DFT results

Formula  Symmetry  System  Method  Remark  Result
ZB GaAs  -  Au replacing Ga, charge +1, spin 3/2, about C3v symmetry, nucleus: As with 4 Ga at 2.45 to 2.46 Å, 6.17 Å from the atom with the most spin, mean of 3 alike  HSE06  the ground state is unsure; the isotropic part lacks core polarization; in a test radical the isotropic part was over 25% off the all-electron value  smallest-magnitude principal value of the ⁷⁵As hyperfine tensor 3.90 MHz; ⁷⁵As hyperfine principal component A2 (ordered by magnitude) 4.30 MHz; ⁷⁵As A-tensor principal value A3 (ordered by increasing magnitude) 18.8 MHz
Zr(C2H5)Cp2Cl adsorbed on Al-terminated D023-ZrAl3(110)  -  -  optB88-vdW//rev-vdW-DF2  the same calculation in rev-vdW-DF2 missed its lab check  E_f (vs. Zr(s), CH4(g), HCl(g), H2(g)) 8.16 eV
lone aluminum adatom at an A step on Al(111) whose edge has magnesium in every second site  -  -  transition-state theory on RPBE with r2SCAN+rVV10's prefactor  the same calculation in r2SCAN+rVV10 missed its lab check on barriers; the adatom is metastable, as it's lower once it enters or rearranges the surface; the added element's arrangement is assumed; only a scale, as the barrier is under 3 kT  adatom jump rate per path on the terrace at 100 °C 2.2e+11 s⁻¹; adatom jump rate per path on the terrace at 250 °C 5e+11 s⁻¹; adatom jump rate per path on the terrace at 400 °C 7.9e+11 s⁻¹
O vacancy decorated with 2 F atoms in the interfacial region of orthorhombic Hf0.5Zr0.5O2(100) on amorphous Al2O3  -  in the amorphous Al2O3, 0.7 Å away from interface 1  HSE06  one site in one model; not checked against measurements  binding energy (positive if bound) relative to 2 separate atoms of interstitial F 4.5 Å into the amorphous Al2O3 (Fermi level at the CBM of orthorhombic Hf0.5Zr0.5O2) 1.57 eV
theta-Al2O3  -  interstitial H atom, net magnetization 1 μB (q = 0), 0 μB (q = -1)  DD-r2SCAN  one charge is never the lowest (negative U)  mass-weighted structural difference ΔQ = (Σ mi ΔR_i²)^½ between charge states 0 and -1 1.72 amu^½ Å; largest single-atom relaxation between charge states 0 and -1 0.38 angstrom
acid-hydrolytic rupture of the Si–N linkage of SiF3-N(SiH3)2 (a molecular model of silicon nitride) by H3O⁺ in aqueous media  -  no extra explicit H2O, [etchant] = 1 M, associative mechanism  ωB97M-V/SMD//B3LYP-D4  this method missed its lab check; with so few waters the barrier may be far off; ωB97M-V's Si-N barriers are far below those from measured etch rates  gas-phase ΔEel part of the activation Gibbs energy at 25 °C -37.2 kJ mol⁻¹; continuum solvation component of the Gibbs free energy barrier at 25 °C 90.9 kJ mol⁻¹; ZPE correction to the activation free energy at 25 °C 2.8 kJ mol⁻¹; thermal enthalpy term ΔH‡_therm of the Gibbs energy of activation at 25 °C -1.6 kJ mol⁻¹; entropy correction (-TΔS) to the Gibbs activation energy at 25 °C 39.0 kJ mol⁻¹
solid Zr(C13H14)(OMe)(Me) (C13H14 has SMILES CC(C)(c1ccc[cH-]1)c1ccc[cH-]1)  -  molecular crystal, space group P21/c, 4 formula units per primitive cell  r2SCAN-D4//rev-vdW-DF2  the same calculation in rev-vdW-DF2 missed its lab check on differences between like compounds; melting and decomposition are ignored; this method overstates metal-organics' vapor pressures, on average over tenfold  decadic logarithm of the saturation pressure p_sat in Pa at 25 °C 0.7; decadic logarithm of the saturation pressure p_sat in Pa at 50 °C 2.0; decadic logarithm of the saturation pressure p_sat in Pa at 100 °C 4.0; decadic logarithm of the saturation pressure p_sat in Pa at 150 °C 5.5; temperature for a sublimation pressure of 1 Torr 327 K
one W interstitial in hydrogenated amorphous silicon carbide, a-SiC:H, at 42% H  -  averaged over the lowest-energy site in each cell  HSE06 on r2SCAN geometries  not checked against measurements; the glass is a bond-switching model; an electronic state is unsure  (2+/+) charge transition level above the VBM 0.18 eV; (+/0) charge transition level above the VBM 0.97 eV
reaction IrCl3* + H* → IrCl2* + HCl* on Si-terminated IrSi(011) (axes b < a < c) precovered with 12.7 H per nm²  -  periodic surface cell of 1.57 square nanometres  optB88-vdW//rev-vdW-DF2  the same calculation in rev-vdW-DF2 missed its lab check on clean surfaces' barriers; it may split as it lands; the layer rearranges into a higher form than its reference, and a lower one may exist; a lower path may have been missed  activation barrier with respect to the separately adsorbed reactants 1.13 eV
Ca1 F2  Fm-3m, No. 225  complex formed by a vacancy on the F sublattice and Na replacing Ca, charge-state-specific ground-state geometry  HSE06  the supercell may bias an open shell's anisotropy; not checked against measurements  min eig(Pij), elastic dipole tensor, q = +1, EF − E_VBM = 0 (positive for expansion) -1.9 eV; intermediate principal value of the elastic dipole tensor (positive = expansive) for charge state +1, Fermi level at the VBM 2.2 eV; P1 in the +1 charge state for EF = Ev (elastic dipole principal values ordered P1 ≥ P2 ≥ P3, positive for dilatation of the crystal) 2.7 eV
a-InGaZnO (In:Ga:Zn = 5:1:6)  -  O atom (neighbours Zn at 1.87 Å (which has 4 O), In at 2.04 Å (5 O), In at 2.16 Å (6 O); 2.88 Å from the defect) at an O vacancy holding one H (charge -1; as H on metal; the missing O was bonded to 3 In and 1 Ga; nearest metals In at 2.2 Å, In at 2.6 Å, Ga at 2.7 Å, In at 2.8 Å and In at 3.3 Å)  LAK on r2SCAN geometries  such values missed their lab check; a learned potential made the glass; it may ionize in a larger cell; metals trap two of the electrons, and in HSE06 such forms are almost never as stable as charge +1; the sign means little, as η is near 1  C_Q (e²qQ/h) of ¹⁷O 3.11 MHz; asymmetry parameter η of the electric field gradient tensor 0.97
MgAl2O4 spinel  Fd-3m, No. 227  interstitial Ru atom  r2SCAN with HSE06 band edges  a lower state may be missing; the carriers may be the host's own; a charge may not be stable  maximum stable charge state, q_max 5 e
five-coordinate site of α-AlF3(01-12)  -  reaction Al(acnac)3* → Al vacancy + Al(acnac)3(g) (acnac = 4-iminopent-2-en-2-olate) at a top Al atom (originally bonded to 5 F), in-plane supercell area: 1.92 nm2  r2SCAN+rVV10  not checked against measurements; a state may be metastable  desorption energy of the volatile etch product 4.49 eV
Cu on Ga's site near the interface of amorphous Al2O3 on amorphous InGa3Zn2O8  -  0.4 Å into the amorphous InGa3Zn2O8 from interface 1, at a site bonded to 4 O  HSE06  one site in one model  total spin moment in charge state -2 0.00 μ_B; nearest-neighbor distance of the Cu atom, to O, charge state -2 1.852 angstrom; IAO partial charge on Cu (charge state -2) 0.70 e
ZrO2 in the antipolar Pbca structure, dual-substituted on the cation sublattice with 6.25% Ba and 12.5% Ta  -  zero pressure, one Zr26Ta4Ba2O64 SQS  HSE06 on r2SCAN+rVV10 geometries  not checked against measurements  calculated energy band gap (counting any defect levels) 4.41 eV
sinoite (Si2N2O)  -  complex formed by a vacancy on the O sublattice and Al replacing Si, charge-state-specific ground-state geometry  HSE06  not checked against measurements  shift of the defect formation energy on -1.5% hydrostatic volume change, q = -1, Fermi level pinned at the valence band maximum 23 meV; shift of the defect formation energy on +1.5% hydrostatic volume change, q = -1, Fermi level pinned at the valence band maximum -16 meV; E_form(ε_biax = -2%) − E_form(ε_biax = 0), (001) plane, q = -1, EF = EV -62 meV; E_form(ε_biax = +2%) − E_form(ε_biax = 0), (001) plane, q = -1, EF = EV 79 meV; ΔEf (q = -1, EF = E_VBM) at -1% strain under uniaxial stress along [100] -69 meV; ΔEf (q = -1, EF = E_VBM) at +1% strain under uniaxial stress along [100] 59 meV
anatase TiO2(001) surface hydroxylated with 4.7 singly coordinated (terminal) OH per nm²  -  reaction OH* + NH3 → NH2* + H2O (surface group's replacement), 1.28 nm² simulation cell  r2SCAN+rVV10  not checked against measurements; a barrierless path may exist; the barrier may be largely the molecule's release from another site  Ea from the adsorbed state 1.16 eV; ΔETS with reactants at infinite separation as reference 0.30 eV; reverse barrier height with respect to the products in their adsorbed state 0.15 eV; effective energy barrier including the desorption step (largest climb from any state to any later state) 1.66 eV
surface reaction MoF6_ads → MoF5_ads + F_ads on Mo(321) with 10.8 × 10¹⁴ cm⁻² of preadsorbed F  -  periodic surface cell of 1.11 square nanometres  harmonic transition-state theory on r2SCAN+rVV10//rev-vdW-DF2  the same calculation in rev-vdW-DF2 missed its lab check on clean surfaces' barriers; any barrier to entering the layer is left out; may be too fast, as any rise to the separated fragments isn't counted  log10 of the reactive sticking coefficient at 300 °C, neglecting site blocking by the layer 0.0
a-InGaZnO (In:Ga:Zn = 1:4:1)  -  O atom (bonded to 2 In, 1 Ga and 1 Zn; to 1 In, 1 Ga and 1 Zn without the defect; 2.54 Å from the defect) at an O vacancy with one H 2.0 Å away (charge -1; as H on metal; the missing O was bonded to 1 In and 2 Ga; the metals nearest to the vacant site are Ga at 1.5 Å, In at 1.6 Å, Ga at 2.3 Å, Ga at 3.3 Å and Zn at 3.6 Å)  r2SCAN  not checked against measurements; a learned potential made the glass; metals trap two of the electrons, and in HSE06 such forms are almost never as stable as charge +1; without the cell's charged background, about 0.2 eV higher per unit of positive charge; with the core hole its sign may differ  initial-state chemical shift of the O 1s binding energy from its mean in the defect-free film -0.12 eV; initial-state contribution to the O 1s binding energy shift, referenced to the same atom with no defect present 0.04 eV
Mo3 Si1  Pm-3n, No. 223  vacancy-assisted Cd migration, Mo-site species + V_Mo pair, chemical-potential range cut off by elemental precipitation or spontaneous vacancies, stability against other compounds not imposed  r2SCAN  this method missed its lab check; an upper bound; diffusion in real samples may be far faster  Q with thermal equilibrium vacancies (Mo-rich limit) 4.19 eV; Q with thermal equilibrium vacancies (Si-rich limit) 3.75 eV
C_i near the interface of nitrided SiO2 with polar-face 4H-SiC  -  5.4 Å into the 4H-SiC from interface 2, the C face, (000-1), of 4H-SiC against nitrided SiO2, bonded to 1 C + 2 Si at charge +2, bonded to 4 Si at charge -2, Fermi level at the VBM of 4H-SiC, against graphite  HSE06  one site in one model; not checked against measurements  formation energy of the defect with charge q = +2 4.18 eV; formation energy of the defect with charge q = +1 4.93 eV; formation energy of the defect with charge q = 0 6.42 eV; formation energy of the defect with charge q = -1 9.12 eV
coherent Si0.75Ge0.25/Si(001) heterostructure with Si0.75Ge0.25 strained to the substrate  -  Si atom (bonded to 3 Si at 2.34 to 2.43 Å; 2.1 Å from the defect's centre; 7.6 Å into the Si0.75Ge0.25 from the other interface) at a Si vacancy (charge -2; 7.6 Å into the Si0.75Ge0.25 from the interface) in a stack  PBEsol ΔSCF on HSE06 geometries  atoms' shifts narrowly missed their lab check; one small model of the interface; the frozen core made Si's shifts 12% too large in test molecules  shift in the silicon 2p core-electron binding energy from its mean inside the pristine Si0.75Ge0.25 -0.77 eV; ΔE_init(Si 2p) relative to the mean binding energy inside defect-free Si0.75Ge0.25 -0.58 eV; final-state shift ΔE_fin(Si 2p) relative to the defect-free Si0.75Ge0.25 interior mean -0.19 eV
TaCl5 adsorbed at the fluorinated (-111) face of monoclinic ZrO2, 18.0 F per square nanometre  -  molecular adsorption, coverage 0.75 nm⁻²  r2SCAN+rVV10  the surface is metastable, as it has a lower form; a bond of the surface opens  q_ads (Bader, net) 0.10 e; vacuum energy level shift on adsorption -0.38 eV
a-InGaZnO (In:Ga:Zn = 1:2:1)  -  Ga atom (bonded to 4 O; 3.57 Å from the defect) at an O vacancy (charge +2; the missing O was bonded to 1 In and 2 Ga; nearest metals Ga at 2.1 Å, Ga at 2.3 Å, In at 3.2 Å, In at 3.4 Å and Ga at 3.5 Å)  r2SCAN  such values missed their lab check; a learned potential made the glass; the structure isn't a minimum in HSE06; includes a lasting rearrangement of the glass  nuclear quadrupole coupling constant C_Q of ⁷¹Ga -9.5 MHz; asymmetry parameter η of the electric field gradient tensor 0.16